reaction Rh(acac)(cod)* → Rh(acac)* + cod* on Rh(100), acac: acetylacetonate, cod: 1,5-cyclooctadiene | rev-vdW-DF2 (remark: this method missed its lab check; only an estimate, as no saddle converged) | activation energy (Ea) relative to the adsorbed reactant state: 1.93 eV | TS energy vs. gas-phase reactant: -1.34 eV
CH3OH(ads) → CH3O(ads) + H(ads) on the Ir(100) surface | RPBE//rev-vdW-DF2 | activation energy (Ea) relative to the adsorbed reactant state: 0.68 eV | TS energy vs. gas-phase reactant: 0.55 eV
the reaction MoOCl4* → MoCl4* + O* on Mo(321) precovered with 7.2 Cl per nm², 1.11 nm² cell | rev-vdW-DF2 (remark: this method missed its lab check on clean surfaces' barriers; an adsorbed state may be short-lived; it may split as it lands; the layer rearranges into a higher form than its reference, and a lower one may exist; further bonds break past the saddle) | activation energy (Ea) relative to the adsorbed reactant state: 0.05 eV